Br5 F11 Pt4 (space group #1) / r²SCAN+rVV10 / V/N: 17.3 Å³/atom
Gd7Cu16ZnO32 (space group P2) / DFT-r2SCAN / V/N: 10.9 Å³/atom
Na3LiF4 (space group Pm-3m) / DFT-r2SCAN / V/N: 11.3 Å³/atom
scandium niobium silicide (Sc2Nb3Si4) (space group #62) / DFT-r2SCAN / V/N: 16.8 Å³/atom
tantalum oxide (Ta19O20) (space group #65) / DFT-r2SCAN / V/N: 12.4 Å³/atom
Fe-Pt compound FePt4 (space group #87) / DFT-r2SCAN / V/N: 14.8 Å³/atom
Si1 Te4 Ti1 (space group #36) / r²SCAN+rVV10 / V/N: 27.7 Å³/atom
nickel rhodium aluminum oxide (NiRh3Al5O) (space group #119) / DFT-r2SCAN / V/N: 12.7 Å³/atom
Bi3 Mn2 S7 Sb1 Se1 (space group #11) / r²SCAN+rVV10 / V/N: 23.0 Å³/atom
calcium iron iridium boride (Ca2FeIr5B2) (space group #127) / DFT-r2SCAN / V/N: 13.9 Å³/atom
Ba1 Bi4 Cs1 O18 Rb5 Zr4 (space group #156) / DFT-r2SCAN / V/N: 18.0 Å³/atom
Gd4Cr4SiO20 (space group I41/a) / DFT-r2SCAN / V/N: 12.5 Å³/atom
Rb4Bi2Hf2O9 (space group R-3m) / DFT-r2SCAN / V/N: 18.0 Å³/atom
BeSi4O9 (space group C2) / DFT-HSE06 / V/N: 12.1 Å³/atom
Ga2 Mg1 N4 Si1 (space group #31) / DFT-r2SCAN / V/N: 11.0 Å³/atom
Bi23Cu8CmO48 (space group #5) / r²SCAN+U / V/N: 15.0 Å³/atom